Simulation summary

Crystal; Symmetry; System; Theory; Result; experiment
AlIn2Zr3; P4/mmm, tetragonal; -; DFT-PBEsol; "C33 151.4 GPa; C44 87.36 GPa; νH 0.291; isotropic aggregate VP 4.937 km/s; transverse sound velocity vt of the polycrystalline aggregate 2.681 km/s; Debye characteristic temperature from elastic data 325.7 K"; -
ordered Hg0.25Zn0.75Se; P3m1, trigonal; (11-20) face, t_film = 10.1 Å; PET-OMAD-S (machine-learned potential); surface energy per unit area 0.25 J m-2; -
A15 SbV3; -; -; vdW-DF-cx; average DOS within approximately ±0.4 eV of the Fermi level 0.871 states/eV per atom; -
Al2CNTa4; P-3m1, trigonal; (11-20) face, t_film = 4.5 Å; DFT (LDA); electron work function 3.74 eV; -
Mn8N; -; (111)-oriented film, ~8 Å thick, outermost Mn replaced by Ni; DFT-PBEsol; net magnetic moment μ 0.07 μB per atom; -
CaO8TeZr2; Cmmm, orthorhombic; P replacing O (P_O) (next to 1 Ca, 1 O and 2 Zr), x_P = 12.5%; DFT-PBEsol; "net magnetic moment of the simulation cell (spin only) 1 μ_B; max. atomic spin moment ms 0.552 μ_B"; -
Ir6TaZr; P4/mmm, tetragonal; neutral Zr antisite on the Ta site (Zr_Ta), 32-atom simulation cell; HSE12; average DOS within approximately ±0.4 eV of the Fermi level 0.331 states/eV per atom; -
Cu3Ir2; R-3m, rhombohedral; (10-11) face, t_film = 4.6 Å; DFT-PBEsol; surface energy per unit area 2.46 J m-2; -
TeZr; P-6m2, hexagonal; Cl replacing Te (Cl_Te), 1 of 18 replaced; DFT-r2SCAN; substitution energy E_sub 0.68 eV; -
GaN; -; -; DFT-HSE06; "theoretical largest spacing between adjacent energy levels near the Fermi level 3.201 eV; theoretical HOMO-LUMO energy gap ΔEHL 3.201 eV"; band gap = 3.44 eV (2H, direct)
AuBaNiP; P4/nmm, tetragonal; (100) face, t_film = 5.8 Å; DFT-PBEsol; electron work function 2.77 eV; -
ordered Y2Co2In0.5Ga0.5; C2, monoclinic; -; DFT-r2SCAN; "average DOS within approximately ±0.4 eV of the Fermi level 0.810 states/eV per atom; spin polarisation near the Fermi level -26.28 %; VRH shear modulus G 35.45 GPa; Hill-averaged Young's modulus 92.68 GPa; max. atomic spin moment ms 1.011 μ_B; formation energy referenced to the C2/c phases of Y2Co2Ga and Y2Co2In 6.082 meV atom⁻¹"; -